At the vdW-DF level, neutral antisite germanium on the tellurium sublattice (3-fold site) in ordered Sn0.2Ge0.8Se0.6Te0.4 (P1, triclinic) (30-site supercell) (remark: doubtful: it relaxed to a cell whose proportions differ from the given one's by over 8%) shows a theoretical largest energy gap near the Fermi level of 0.448 eV and a theoretical E_LUMO − E_HOMO of 0.051 eV.
According to SevenNet-0 (machine-learned potential), Au16PtPd3U4 (P-43m, cubic) (remark: doubtful: the cell and its end members may not have kept one structure) has a mixing enthalpy with respect to F-43m UPdAu4 and F-43m UPtAu4 of -2.313 meV/atom.
At the DFT-PBEsol level, the SmRbC2O6(001) surface (C2/c, monoclinic) (slab thickness = 13.3 Å) shows a net magnetic moment μ of 0.5 Bohr magnetons per atom.
At the DFT-HSE06 level, the (0001) surface of TiZn3 (P63/mmc) (6.4 Å film) (remark: doubtful: it includes the strain energy of another functional's geometry) shows a surface energy of 1.5 J/m2.